We ran r2SCAN on Ar hopping between interstitial positions in carbon (C) in Fd-3m (path: the lowest for long-range travel, charge 0) (remark: this method missed its lab check) and found that its migration volume (positive if pressure raises the barrier) is 1.2 Å³, its slope of the migration barrier with tensile biaxial strain in the (001) plane (minimum over orientations) is -138 meV/%, its slope of the migration barrier with tensile biaxial strain in the (001) plane (maximum over orientations) is 92 meV/%, its slope of the migration barrier with tensile strain under uniaxial stress along [110] (minimum over orientations) is -317 meV/% and its slope of the migration barrier with tensile strain under uniaxial stress along [110] (maximum over orientations) is 353 meV/%.

When Ga hopping between interstitial positions in 4H-silicon carbide in P63mc (path: the lowest for long-range travel within one plane, charge +3) is calculated with HSE06 (remark: a rival form or path lies close; not checked against measurements), the migration volume (positive if pressure raises the barrier) is 1.6 Å³, the slope of the migration barrier with tensile biaxial strain in the (001) plane is 84 meV/%, the slope of the migration barrier with tensile strain under uniaxial stress along [100] (minimum over orientations) is 3 meV/% and the slope of the migration barrier with tensile strain under uniaxial stress along [100] (maximum over orientations) is 65 meV/%.

We ran r2SCAN on the F–vacancy pair moving on the O sublattice in zircon-type hafnium orthosilicate (path: the lowest for long-range travel, charge +1) (remark: a rival form or path lies close; not checked against measurements) and found that its migration volume (positive if pressure raises the barrier) is 0.1 Å³, its slope of the migration barrier with tensile biaxial strain in the (001) plane is -17 meV/%, its slope of the migration barrier with tensile strain under uniaxial stress along [100] (minimum over orientations) is -22 meV/% and its slope of the migration barrier with tensile strain under uniaxial stress along [100] (maximum over orientations) is 6 meV/%.

We ran r2SCAN on N migration by the interstitial mechanism in rock-salt TiC in Fm-3m (path: the lowest for long-range travel) (remark: a rival form or path lies close; not checked against measurements) and found that its migration volume (positive if pressure raises the barrier) is 2.1 Å³, its slope of the migration barrier with tensile biaxial strain in the (001) plane (minimum over orientations) is -60 meV/%, its slope of the migration barrier with tensile biaxial strain in the (001) plane (maximum over orientations) is -39 meV/%, its slope of the migration barrier with tensile strain under uniaxial stress along [100] (minimum over orientations) is -33 meV/% and its slope of the migration barrier with tensile strain under uniaxial stress along [100] (maximum over orientations) is -16 meV/%.

We ran r2SCAN on the O–vacancy pair moving on the N sublattice in rock-salt titanium mononitride in Fm-3m (path: the lowest for long-range travel) (remark: a rival form or path lies close; not checked against measurements) and found that its migration volume (positive if pressure raises the barrier) is 6.0 Å³, its slope of the migration barrier with tensile biaxial strain in the (001) plane (minimum over orientations) is -238 meV/%, its slope of the migration barrier with tensile biaxial strain in the (001) plane (maximum over orientations) is -123 meV/%, its slope of the migration barrier with tensile strain under uniaxial stress along [100] (minimum over orientations) is -113 meV/% and its slope of the migration barrier with tensile strain under uniaxial stress along [100] (maximum over orientations) is -18 meV/%.

When Ge hopping between interstitial positions in wurtzite aluminum nitride (path: the lowest for long-range travel within one plane, charge 0) is calculated with r2SCAN (remark: a rival form or path lies close; not checked against measurements), the migration volume (positive if pressure raises the barrier) is -0.3 Å³, the slope of the migration barrier with tensile biaxial strain in the (001) plane is 30 meV/%, the slope of the migration barrier with tensile strain under uniaxial stress along [100] (minimum over orientations) is -83 meV/% and the slope of the migration barrier with tensile strain under uniaxial stress along [100] (maximum over orientations) is 197 meV/%.

When O hopping between interstitial positions in face-centered cubic elemental silver (path: the lowest for long-range travel) is calculated with RPBE (remark: a doubtful electronic state; the same calculation in PBEsol missed its lab check), the migration volume (positive if pressure raises the barrier) is 3.2 Å³, the slope of the migration barrier with tensile biaxial strain in the (111) plane (minimum over orientations) is -100 meV/%, the slope of the migration barrier with tensile biaxial strain in the (111) plane (maximum over orientations) is 10 meV/% and the slope of the migration barrier with tensile strain under uniaxial stress along [100] is -2 meV/%.

We ran r2SCAN on Pd migration by the vacancy mechanism in Rh in Fm-3m (path: the lowest for long-range travel, on Rh's site, paired with a vacancy of Rh) (remark: a rival form or path lies close; the same calculation in PBEsol missed its lab check) and found that its migration volume (positive if pressure raises the barrier) is 3.0 Å³, its slope of the migration barrier with tensile biaxial strain in the (111) plane (minimum over orientations) is -93 meV/%, its slope of the migration barrier with tensile biaxial strain in the (111) plane (maximum over orientations) is -61 meV/%, its slope of the migration barrier with tensile strain under uniaxial stress along [100] (minimum over orientations) is -130 meV/% and its slope of the migration barrier with tensile strain under uniaxial stress along [100] (maximum over orientations) is 39 meV/%.

When Br hopping between interstitial positions in diamond cubic silicon (path: the lowest for long-range travel, charge +1) is calculated with HSE06 (remark: a change of spin could lower the barrier; a rival form or path lies close; the same calculation in r2SCAN missed its lab check), the migration volume (positive if pressure raises the barrier) is 3.2 Å³, the slope of the migration barrier with tensile biaxial strain in the (001) plane (minimum over orientations) is -75 meV/%, the slope of the migration barrier with tensile biaxial strain in the (001) plane (maximum over orientations) is 76 meV/%, the slope of the migration barrier with tensile strain under uniaxial stress along [110] (minimum over orientations) is -35 meV/% and the slope of the migration barrier with tensile strain under uniaxial stress along [110] (maximum over orientations) is 73 meV/%.

When C hopping between interstitial positions in ferroelectric orthorhombic hafnia (path: the lowest for long-range travel along one line, charge +4) is calculated with HSE06 (remark: a rival form or path lies close; not checked against measurements), the migration volume (positive if pressure raises the barrier) is -2.9 Å³, the slope of the migration barrier with tensile biaxial strain in the (001) plane is 53 meV/% and the slope of the migration barrier with tensile strain under uniaxial stress along [100] is 40 meV/%.

When Co hopping between interstitial positions in HZO (HfZrO4) in Pc (an ordered alloy, path: the lowest for long-range travel along one line, charge 0) is calculated with r2SCAN (remark: a rival form or path lies close; not checked against measurements), the migration volume (positive if pressure raises the barrier) is 5.5 Å³.

When W hopping between interstitial positions in wurtzite gallium(III) nitride in P63mc (path: the lowest for long-range travel within one plane, charge +2) is calculated with PBEsol (remark: a rival form or path lies close; not checked against measurements), the migration volume (positive if pressure raises the barrier) is 0.6 Å³.

We ran PBEsol on Mn hopping between interstitial positions in B4 zinc(II) oxide (path: the lowest for long-range travel, charge +2) (remark: a rival form or path lies close; not checked against measurements) and found that its migration volume (positive if pressure raises the barrier) is 1.7 Å³.

When O hopping between interstitial positions in hcp titanium (path: the lowest for long-range travel) is calculated with r2SCAN (remark: the same calculation in PBEsol missed its lab check), the migration volume (positive if pressure raises the barrier) is 5.2 Å³, the slope of the migration barrier with tensile biaxial strain in the (001) plane is -60 meV/%, the slope of the migration barrier with tensile strain under uniaxial stress along [100] (minimum over orientations) is -33 meV/% and the slope of the migration barrier with tensile strain under uniaxial stress along [100] (maximum over orientations) is -11 meV/%.

We ran PBEsol on C hopping between interstitial positions in α-quartz germania (path: the lowest for long-range travel along one line, charge 0) (remark: a rival form or path lies close; not checked against measurements) and found that its migration volume (positive if pressure raises the barrier) is 4.1 Å³, its slope of the migration barrier with tensile biaxial strain in the (001) plane is -95 meV/%, its slope of the migration barrier with tensile strain under uniaxial stress along [100] (minimum over orientations) is -41 meV/% and its slope of the migration barrier with tensile strain under uniaxial stress along [100] (maximum over orientations) is -16 meV/%.

When the Cu–vacancy pair moving on the Mo sublattice in bcc molybdenum (path: the lowest for long-range travel) is calculated with r2SCAN (remark: the same calculation in PBEsol missed its lab check), the migration volume (positive if pressure raises the barrier) is -0.4 Å³, the slope of the migration barrier with tensile biaxial strain in the (110) plane (minimum over orientations) is -44 meV/%, the slope of the migration barrier with tensile biaxial strain in the (110) plane (maximum over orientations) is 48 meV/%, the slope of the migration barrier with tensile strain under uniaxial stress along [100] (minimum over orientations) is -17 meV/% and the slope of the migration barrier with tensile strain under uniaxial stress along [100] (maximum over orientations) is 13 meV/%.

We ran HSE06 on Ti hopping between interstitial positions in m-zirconium dioxide (path: the lowest for long-range travel along one line, charge +4) (remark: a rival form or path lies close; not checked against measurements) and found that its migration volume (positive if pressure raises the barrier) is 5.5 Å³, its slope of the migration barrier with tensile biaxial strain in the (001) plane is 29 meV/% and its slope of the migration barrier with tensile strain under uniaxial stress along [100] is 25 meV/%.

We ran HSE06 on the Mg–vacancy pair moving on the In sublattice in bixbyite indium(III) oxide (path: the lowest for long-range travel, charge -4) (remark: the pair may not be bound; a rival form or path lies close; not checked against measurements) and found that its migration volume (positive if pressure raises the barrier) is 3.7 Å³, its slope of the migration barrier with tensile biaxial strain in the (001) plane (minimum over orientations) is -119 meV/%, its slope of the migration barrier with tensile biaxial strain in the (001) plane (maximum over orientations) is 105 meV/%, its slope of the migration barrier with tensile strain under uniaxial stress along [110] (minimum over orientations) is -89 meV/% and its slope of the migration barrier with tensile strain under uniaxial stress along [110] (maximum over orientations) is 76 meV/%.

When Mn migration by the interstitial mechanism in zinc-blende GaAs in F-43m (path: the lowest for long-range travel, charge +2) is calculated with HSE06 (remark: the same calculation in r2SCAN missed its lab check), the migration volume (positive if pressure raises the barrier) is 3.6 Å³, the slope of the migration barrier with tensile biaxial strain in the (001) plane is -18 meV/%, the slope of the migration barrier with tensile strain under uniaxial stress along [110] (minimum over orientations) is -20 meV/% and the slope of the migration barrier with tensile strain under uniaxial stress along [110] (maximum over orientations) is 1 meV/%.

When the Mg–vacancy pair moving on the W sublattice in bcc tungsten (path: the lowest for long-range travel) is calculated with RPBE (remark: the same calculation in PBEsol missed its lab check), the migration volume (positive if pressure raises the barrier) is 0.8 Å³, the slope of the migration barrier with tensile biaxial strain in the (110) plane (minimum over orientations) is -85 meV/%, the slope of the migration barrier with tensile biaxial strain in the (110) plane (maximum over orientations) is 55 meV/%, the slope of the migration barrier with tensile strain under uniaxial stress along [100] (minimum over orientations) is -9 meV/% and the slope of the migration barrier with tensile strain under uniaxial stress along [100] (maximum over orientations) is -2 meV/%.

We ran PBEsol on Pd migration by the vacancy mechanism in MnP-type NiSi in Pnma (path: the lowest for long-range travel, on Ni's site, paired with a vacancy of Ni) (remark: a rival form or path lies close; not checked against measurements) and found that its migration volume (positive if pressure raises the barrier) is 4.6 Å³, its slope of the migration barrier with tensile biaxial strain in the (001) plane is -31 meV/% and its slope of the migration barrier with tensile strain under uniaxial stress along [100] is 30 meV/%.

We ran PBEsol on the B–vacancy pair moving on the La sublattice in hexagonal lanthana in P-3m1 (path: the lowest for long-range travel within one plane, charge -3) (remark: a rival form or path lies close; not checked against measurements) and found that its migration volume (positive if pressure raises the barrier) is -2.4 Å³, its slope of the migration barrier with tensile biaxial strain in the (001) plane is 230 meV/%, its slope of the migration barrier with tensile strain under uniaxial stress along [100] (minimum over orientations) is 29 meV/% and its slope of the migration barrier with tensile strain under uniaxial stress along [100] (maximum over orientations) is 65 meV/%.

We ran r2SCAN on H migration by the interstitial mechanism in rhombohedral LaAlO3 in R-3c (path: the lowest for long-range travel, charge +1) (remark: rough, as the host's stress is far from linear; a rival form or path lies close; an unconfirmed saddle; not checked against measurements) and found that its migration volume (positive if pressure raises the barrier) is 0.7 Å³, its slope of the migration barrier with tensile biaxial strain in the (001) plane is -11 meV/%, its slope of the migration barrier with tensile strain under uniaxial stress along [100] (minimum over orientations) is -80 meV/% and its slope of the migration barrier with tensile strain under uniaxial stress along [100] (maximum over orientations) is 46 meV/%.

We ran r2SCAN on Au hopping between interstitial positions in IGZO (InGaZnO4) in P2/m (with its cations ordered, path: the lowest for long-range travel along one line, charge +1) (remark: depends on the cell's size; a rival form or path lies close; not checked against measurements) and found that its migration volume (positive if pressure raises the barrier) is -3.8 Å³, its slope of the migration barrier with tensile biaxial strain in the (001) plane is 146 meV/% and its slope of the migration barrier with tensile strain under uniaxial stress along [100] is 104 meV/%.